Task: estimate the PBE0-D3(BJ)//ωB97X-D3(BJ) result for the gas-phase dissociative ionization e⁻ + VO(OMe) → VO⁺ + OCH3 + 2 e⁻ (remark: not checked against measurements).
Answer: thermochemical reaction threshold ΔE(0 K) 11.17 eV

Q: What does B3LYP-D4/C-PCM with no outer waters give for the [MoCl(H2O)5]2+ cation in aqueous media (octahedral quartet, three unpaired electrons)?
A: The harmonic wavenumber of the highest-frequency mode is 3790 1/cm.

Task: estimate the LAK on r2SCAN geometries result for an In atom (bonded to 5 O; 2.57 Å from the defect) at interstitial H (charge +1; as a hydroxyl; nearest metals In at 2.6 Å, In at 2.7 Å, In at 2.8 Å, Ga at 2.8 Å and Zn at 2.9 Å) in amorphous phase of InGaZnO4 (270 K/ps quench) (remark: such values missed their lab check, which had only other elements; a learned potential made the glass; includes a lasting rearrangement of the glass).
Answer: ¹¹⁵In quadrupolar coupling constant C_Q -161 MHz

Task: estimate the HSE06 ΔSCF on r2SCAN+rVV10 geometries result for a C atom (in C11H13Hf; bonded to 3 H and Hf) of reacted HfCp2Me2 (split into C11H13Hf (on O) and CH3 (on Si)) on dried a-SiO2 with strained, exposed Si atoms and 1.4 free OH groups per nm² (coverage = 0.69/nm2) (remark: its lab check passed, but had no case like this; one small patch, and a learned potential made the glass; the surface is metastable, as it has a lower form; other products may be lower).
Answer: C 1s core ionization energy (relative to the vacuum level of the surface with no adsorbate, calibrated using one experimental peak) 288.62 eV

Task: estimate the LDA result for TiO2:Al (rutile, 2 Al_Ti + 1 V_O in 16 f.u.) (lowest-energy configuration found, (100) film under +1% biaxial strain, space group P1, ideal rutile axes) (remark: not checked against measurements; the rutile cell can't hold a distortion that may lower it; undoped rutile TiO2 comes out much too soft; includes local shifts around the defects).
Answer: site-averaged Ti polar displacement δ_a 0.034 Å, average b-axis polar displacement of titanium atoms 0.036 Å and average Ti polar off-centering along c 0.017 Å

Q: What does DD-r2SCAN give for a tin atom occupying an aluminum lattice site (Sn_Al) in α-aluminum oxide (ground-state structure at each charge state q) (remark: not checked against measurements)?
A: The (+/-) charge transition level above the VBM is 7.25 eV, the pressure coefficient of ε(+1/-1) − E_V is 24 meV/GPa and the d[E_C − ε(+1/-1)]/dP is 26 meV/GPa.

Task: estimate the ωB97X-D3(BJ) result for gaseous FeCpCl(CO)2⁻ (doublet, anion of: dicarbonylchloro(cyclopentadienyl)iron).
Answer: min. Fe-C distance (centre to ligand) 1.771 Å, longest Fe(center)–C(ligand) distance 2.215 Å, r(Fe-Cl) 2.671 Å, bond angle ∠(C–Fe–C) 94 deg, C–Fe–Cl angle 88 deg and C–Fe–Cp bond angle 129 deg

Task: estimate the ωB97M-V with measured sublimation enthalpies and rev-vdW-DF2's formation energy of the solid result for the reaction Ni(iPr-dad)2(g) + 2 SiH3CH3(g) → NiSi2(s) + 8/3 CH3C(CH2)NH2(g) + 4/3 CH2CNH(g) + 11/3 C2H4(g) + 10/3 H2(g) (iPr-dad: 1,4-diisopropyl-1,4-diazabutadiene) (remark: this method missed its lab check).
Answer: ΔH_r at 298 K 4.31 eV

Task: estimate the LAK ΔSCF on r2SCAN geometries result for an Al atom (bonded to 4 O at 1.74 to 1.79 Å; 3.6 Å into the amorphous Al2O3 from the electrode's outer plane) in a stack of amorphous Al2O3 between TaN(001) electrodes with 4.8 more O per nm² (remark: atoms' shifts narrowly missed their lab check; one small model of the interface; the stack has a lower, rebuilt form; the oxide's binding energies are probably too high).
Answer: Al 2p core-electron binding energy (CEBE) from the Fermi level, with one-line calibration to experiment 74.95 eV

Task: estimate the r2SCAN result for a beryllium atom occupying an aluminum lattice site paired with a vacant aluminum site (Be_Al–Va_Al) in wurtzite aluminum nitride (μ_tot(q = -2) = 0 μB, μ_tot(q = -3) = 1 μB) (remark: the spin is unsure; may be a broken-symmetry spin state; the pair isn't bound at some charges; such values missed their lab check).
Answer: relaxation energy in charge state -2, from the equilibrium geometry of charge state -3 0.52 eV, Huang–Rhys factor in charge state -2, starting from the geometry of charge state -3 8.3, effective vibrational energy ħΩ of the charge -2 state along the -2/-3 configuration coordinate 49 meV, relaxation energy in charge state -3, from the equilibrium geometry of charge state -2 0.64 eV, Huang–Rhys factor in charge state -3, starting from the geometry of charge state -2 9.9 and effective vibrational energy ħΩ of the charge -3 state along the -2/-3 configuration coordinate 55 meV

Q: What does r2SCAN-D4//ωB97X-D3(BJ) give for the product complex of the gas-phase reaction Al(CH3CH(CH3)O)(CH3)2 + Si(OOH)(OSiH3)3 → Al(OOSi(OSiH3)3)(CH3)2 + CH3CH(CH3)OH (singlet; second reactant: a molecular model of a hydroperoxide; surface modeled: silica) (remark: not checked against measurements)?
A: The relative enthalpy at 298 K (vs. separated reactants) is -132.2 kJ/mol.

Task: estimate the RPBE//rev-vdW-DF2 result for the reaction Mo(CH2CHCH2)Cp(CO)2(g) + 3 CH3OH(g) → Mo(s) + 8/3 CH3CHCH2(g) + 3 HCHO(g) + 2 CO(g) (remark: this method missed its lab check, putting depositions too far uphill).
Answer: reaction energy without zero-point or thermal corrections 3.06 eV, reaction free energy at 200 °C with each gas at 1 bar -0.28 eV, reaction free energy at 300 °C with each gas at 1 bar -0.89 eV and reaction free energy at 400 °C with each gas at 1 bar -1.49 eV